When a neutral nitrogen vacancy defect (site 1 of 3) in CoLaN3 (C2/m, no. 12) (supercell size: 30 atoms, reference: pure elements) is calculated with DFT-PBEsol, the E_form is 2.15 eV.
When a neutral Ge vacancy in Pt2Ge (I4/mmm) (24-atom cell, Ge-rich) is calculated with DFT-PBEsol, the E_form is 2.84 eV.
We ran DFT-HSE06 on a neutral nickel vacancy defect (next to 6 Ge, 4 Ni and 1 Pt) in PtNi5PdGe4 (P3m1, no. 156) (supercell size: 33 atoms, reference: pure elements) (remark: doubtful: it includes the strain energy of another functional's geometry) and found that its E_form is 0.80 eV.
When a neutral aluminum vacancy defect in Al2Zr8C3N3 (P-3m1, no. 164) (supercell size: 48 atoms, reference: pure elements) is calculated with vdW-DF-C09 (remark: doubtful: it includes the strain energy of another functional's geometry), the E_form is 3.20 eV.